{"compound": "BaY2O4", "space_group": "Fd-3m", "system": "Rb substituting for Ba, 1 in 8", "method": "HSE06 hybrid DFT", "remark": "doubtful: the run may have ended in a false, metastable or unconverged electronic or spin state", "calculated widest DOS gap near the Fermi level E_F [eV]": 4.838, "calculated energy of the lowest unoccupied state relative to the highest occupied state [eV]": 0.000}
{"compound": "Cr2S3Se", "space_group": "P3m1", "system": "neutral Se vacancy, 24-atom cell", "method": "r2SCAN+rVV10", "remark": "doubtful", "mean radial displacement of the defect's first coordination shell (positive outward) [angstrom]": 0.165, "maximum host-atom displacement Δr_max [angstrom]": 0.299}
{"compound": "Ca₃Ag₂Ga", "space_group": "P4/mmm", "system": "La_Ca center (next to 8 Ag), 16.7% La doping", "method": "r2SCAN meta-GGA", "unit cell dimension a [angstrom]": 3.666, "unit-cell edge length c [angstrom]": 11.24, "average distance from the impurity site to the 8 nearest atoms [angstrom]": 3.244, "ΔV_atom/V_atom [%]": 1.677}
{"compound": "Zn₂WO₄", "space_group": "C2/c", "method": "r2SCAN meta-GGA", "calculated direct band gap [eV]": 1.463}
{"compound": "AuSn₃Sb(0 0 1) surface", "space_group": "P2₁/c", "system": "17.8 Å thick layer", "method": "HSE06 hybrid DFT", "vacuum work function [eV]": 4.2}
{"compound": "Cu₂HgGeS₃Te(0 1 0) surface", "space_group": "Cm", "system": "11.9 Å thick layer", "method": "BEEF-vdW", "calculated direct band gap [eV]": 0.726}
{"compound": "SrBeAsH(112̄0) surface", "space_group": "P3m1", "system": "4.0 Å thick layer", "method": "r2SCAN+D3(BJ)", "valence band maximum below the vacuum level [eV]": 4.3}
{"compound": "CoNi₃Cu₂", "space_group": "Pmn2₁", "method": "PET-OMat-S (machine-learned potential)", "G_H [GPa]": 69.96, "Young's modulus (Voigt–Reuss–Hill average) [GPa]": 186.1, "polycrystalline Poisson's ratio ν (Hill average)": 0.330, "longitudinal acoustic velocity (polycrystalline average) [km s⁻¹]": 5.528, "aggregate shear-wave velocity V_S [km s⁻¹]": 2.785, "Debye temperature from elastic wave velocities [K]": 416.7}